Simulation summary

CsCo₂Se₂ (space group I4/mmm); PBEsol; density: 6.50 g/cm³; states at Fermi level: 0.82 per eV per atom
antiperovskite Ni₃GaC; r2SCAN; density: 8.15 g/cm³; energy above competing phases: 158 meV/atom; cohesive energy: 4.95 eV/atom; states at Fermi level: 0.42 per eV per atom
calcium perrhenate (space group I-4); r2SCAN; density: 5.50 g/cm³; energy above competing phases: 42 meV/atom; cohesive energy: 5.76 eV/atom [experiment: CaRe2O8 (phase not stated): density 4.94 g/cm³]
NaSnP (space group P6₃mc); r²SCAN+rVV10; density: 3.70 g/cm³; energy above competing phases: 35 meV/atom; cohesive energy: 3.07 eV/atom
calcium hydride chloride (space group P-6m2); r2SCAN; density: 2.48 g/cm³; energy above competing phases: 81 meV/atom; cohesive energy: 3.57 eV/atom [experiment: CaHCl (PbClF type, P4/nmm): density 2.45 g/cm³ (298 K)]
kesterite-type copper zinc tin sulphide; r2SCAN; density: 4.60 g/cm³; energy above competing phases: 1 meV/atom; cohesive energy: 3.62 eV/atom [experiment: density 4.547 g/cm³ (kesterite, powder, X-ray density, X-ray diffraction)]
rhombohedral tetraaluminium tricarbide; r2SCAN; density: 2.98 g/cm³; energy above competing phases: -220 meV/atom; cohesive energy: 5.54 eV/atom [experiment: density 2.95 g/cm³ (D71)]
Ba₂HgO₂I₂ (space group C2/m); r²SCAN+rVV10; density: 6.29 g/cm³; energy above competing phases: -83 meV/atom; cohesive energy: 4.02 eV/atom
CaCoH₃ (space group Pm-3m); r2SCAN; density: 3.87 g/cm³; energy above competing phases: 2 meV/atom; cohesive energy: 3.28 eV/atom
PdBrF (space group P3m1); r²SCAN+rVV10; density: 5.71 g/cm³; energy above competing phases: 30 meV/atom; cohesive energy: 3.16 eV/atom
anticotunnite dilithium sulfide; r²SCAN+rVV10; density: 1.79 g/cm³; energy above competing phases: 56 meV/atom; cohesive energy: 3.56 eV/atom [experiment: Li2S (Fm-3m): cohesive energy 247.9 kcal/mol, or 3.583 eV per atom (experimental atomization energy per formula unit); Li2S (fluorite, Fm-3m): density 1.63 g/cm³ (X-ray)]
SrRuPH (space group P4/nmm); r²SCAN+rVV10; density: 5.39 g/cm³; energy above competing phases: 4 meV/atom; cohesive energy: 4.57 eV/atom; states at Fermi level: 0.22 per eV per atom